Simulation summary

non-crystalline In–Ga–Zn oxide with [In]:[Ga]:[Zn] = 3:2:1, Ga atom (bonded to 4 O; 2.63 Å from the defect) at interstitial H (charge +1; as a hydroxyl; nearest metals In at 2.4 Å, In at 2.6 Å, Ga at 2.6 Å, Ga at 2.6 Å and Zn at 2.7 Å) by r²SCAN (remark: not checked against measurements; a learned potential made the glass; without the cell's charged background, about 0.2 eV higher per unit of positive charge; with the core hole its sign may differ) -> initial-state contribution to the Ga 1s binding energy shift from the average over Ga atoms in the defect-free film 0.06 eV, initial-state Ga 1s core-level binding energy shift relative to the same atom in the defect-free structure 0.08 eV
Cl-for-Al substitution at the CSL interface of Al$_{3}$Sc(111) and N-terminated TiN(111), area per solute 0.87 nm², supercell with 1:4 surface cells, rotation angle 0°, in-plane strains in TiN of -3.4% and -3.4% by GGA-PBEsol (remark: the same calculation in r2SCAN missed its lab check; an idealized interface, with no sites tried inside the TiN; the fracture surfaces are metastable; the conductor would break within itself first) -> ΔW$_{sep}$ per solute atom (Rice-Wang), solute on the TiN fracture surface, negative for embrittlement -0.97 eV
adsorbed SiCl$_{4}$ on Mo(321) by rev-vdW-DF2 (remark: some starts fell apart, so it may be short-lived) -> change in zero-point energy upon adsorption 0 eV, q$_{ads}$ (Bader) -0.24 e, ΔΦ (after minus before adsorption) at one adsorbate per 1.11 nm² -0.49 eV, highest harmonic wavenumber of the adsorbate 576 cm-1
gaseous SnH3(OH), name: trihydrido(hydroxo)tin by B2GP-PLYP-D3(BJ)//ωB97X-D3(BJ) (remark: not checked against measurements; the ion is at best metastable) -> adiabatic EA -0.13 eV, E(neutral) − E(anion) at the anion's equilibrium geometry 1.28 eV
bare (100) face of TiN, C atom (bonded to 2 C and S) of intact adsorbed PhSH, surface concentration Γ = 0.86 nm⁻² by r²SCAN on r²SCAN+rVV10 geometries -> ground-state QTAIM charge of C -0.30 e, Bader atomic charge q(C) in the core-hole final state, hole charge counted -1.26 e, increase in the adsorbate's Bader electron population with the core hole (an overestimate of the charge transfer) 1.05
alpha-As$_{2}$Te$_{3}$ in C2/m, $\mathrm{Zr_{As}}$, at the 4i position with 6 Te nearest neighbours at 2.87 Å on average by r²SCAN+rVV10 with HSE06 band edges (remark: not converged with the cell's size; spin-orbit coupling matters here, and is left out; less sure for a partly filled d or f shell; a charge may not be stable; this method missed its lab check) -> E(1+/1-) - E$_{VBM}$ 0.73 eV, E$_{CBM}$ - E(1+/1-) 0.03 eV
m-HfO$_{2}$, $\mathrm{C_{i}}$, total magnetization (μB): 1 for q = +3, 0 for q = +2, metastable minimum for q = +3 by r²SCAN (remark: one charge is never the lowest (negative U); from an extrapolated curve; such values missed their lab check) -> reorganisation energy λ for q = +3, starting at the q = +2 equilibrium geometry 0.99 eV, Huang–Rhys factor S for relaxation in charge state +3 from the geometry of charge state +2 27
gaseous B(iPr)Cl2, name: dichloro(isopropyl)borane by r²SCAN-D4//ωB97X-D3(BJ) (remark: not checked against measurements) -> adiabatic EA 0.31 eV, E(neutral) − E(anion) at the anion's equilibrium geometry 1.33 eV